rev-vdW-DF2 run on the reaction Mo(PhMe)* → Mo(cyclo[C(CH2)CHCHCHCHCH])* + H* on Mo(110) finished: C-H distance in the transition state (breaking bond) = 1.50 Å, magnitude of the transition state's imaginary frequency (rigid slab) = 1096 cm-1, net Bader charge on the adsorbate in the transition state = -1.29 e, zero-point correction to the forward barrier = -0.14 eV
rev-vdW-DF2 run on surface reaction CH2CHCHO(ads) + O(ads) → CH2CHCO(ads) + OH(ads) on Rh(111) finished: C-H distance in the transition state (breaking bond) = 1.43 Å, H-O distance in the transition state (forming bond) = 1.21 Å, magnitude of the transition state's imaginary frequency (rigid slab) = 1476 cm-1, net Bader charge on the adsorbate in the transition state = -0.95 e, zero-point correction to the forward barrier = -0.18 eV
rev-vdW-DF2 run on formation of cyclo[CCHCHCHCH]* and H* from a chemisorbed Cp ligand on Ru(0001) finished: C-H distance in the transition state (breaking bond) = 1.68 Å, magnitude of the transition state's imaginary frequency (rigid slab) = 866 cm-1, net Bader charge on the adsorbate in the transition state = -0.49 e, zero-point correction to the forward barrier = -0.17 eV
rev-vdW-DF2 run on surface reaction CH2CC_ads → CHCC_ads + H_ads on NiAl(110), Al/Ni termination finished: C-H distance in the transition state (breaking bond) = 1.65 Å, magnitude of the transition state's imaginary frequency (rigid slab) = 841 cm-1, net Bader charge on the adsorbate in the transition state = -1.91 e, zero-point correction to the forward barrier = -0.16 eV
rev-vdW-DF2 run on cyclo[C(CH2)CHCHCHCH]* + O* → cyclo[C(CH)CHCHCHCH]* + OH* on Ir(211) finished: C-H distance in the transition state (breaking bond) = 1.67 Å, H-O distance in the transition state (forming bond) = 1.11 Å, magnitude of the transition state's imaginary frequency (rigid slab) = 666 cm-1, net Bader charge on the adsorbate in the transition state = -0.84 e, zero-point correction to the forward barrier = -0.18 eV
rev-vdW-DF2 run on scission of CH3N(CH2)CH3* into CH3N(CH)CH3* and H* on the (100) face of the δ phase of Ni2Si terminated by Ni (axes b < a < c) finished: C-H distance in the transition state (breaking bond) = 1.80 Å, magnitude of the transition state's imaginary frequency (rigid slab) = 549 cm-1, net Bader charge on the adsorbate in the transition state = -0.13 e, zero-point correction to the forward barrier = -0.14 eV
rev-vdW-DF2 run on the reaction CH3C(CH)CH2* → CH3C(CH)CH* + H* on W(110) finished: C-H distance in the transition state (breaking bond) = 1.63 Å, magnitude of the transition state's imaginary frequency (rigid slab) = 893 cm-1, net Bader charge on the adsorbate in the transition state = -1.38 e, zero-point correction to the forward barrier = -0.15 eV
rev-vdW-DF2 run on CH3CH2CHC_ad → CH3CHCHC_ad + H_ad on TiSi2(021) (C49 phase, Si termination, axes b > c > a) finished: C-H distance in the transition state (breaking bond) = 1.59 Å, magnitude of the transition state's imaginary frequency (rigid slab) = 852 cm-1, net Bader charge on the adsorbate in the transition state = -1.86 e, zero-point correction to the forward barrier = -0.17 eV
rev-vdW-DF2 run on elementary step CH2CH* + * → C2H2* + H* on θ-CuAl2(001) with Al termination finished: C-H distance in the transition state (breaking bond) = 1.82 Å, magnitude of the transition state's imaginary frequency (rigid slab) = 592 cm-1, net Bader charge on the adsorbate in the transition state = -2.28 e, zero-point correction to the forward barrier = -0.16 eV
rev-vdW-DF2 run on the reaction cyclo[CH2CH2CH2CH2CH2CH2]* → cyclo[CH2CH2CH2CH2CH2CH]* + H* on Cu(111) finished: C-H distance in the transition state (breaking bond) = 1.94 Å, magnitude of the transition state's imaginary frequency (rigid slab) = 568 cm-1, net Bader charge on the adsorbate in the transition state = -0.17 e, zero-point correction to the forward barrier = -0.18 eV
rev-vdW-DF2 run on surface reaction N(CH3)2_ads → CH3NCH2_ads + H_ads on CoAl(110), Al/Co termination finished: C-H distance in the transition state (breaking bond) = 1.48 Å, magnitude of the transition state's imaginary frequency (rigid slab) = 756 cm-1, net Bader charge on the adsorbate in the transition state = -0.83 e, zero-point correction to the forward barrier = -0.13 eV
rev-vdW-DF2 run on dissociation of adsorbed CH3C(CH2)N into CH3C(CH)N* and H* on Si-terminated Mo3Si(110) finished: C-H distance in the transition state (breaking bond) = 1.42 Å, magnitude of the transition state's imaginary frequency (rigid slab) = 840 cm-1, net Bader charge on the adsorbate in the transition state = -1.92 e, zero-point correction to the forward barrier = -0.14 eV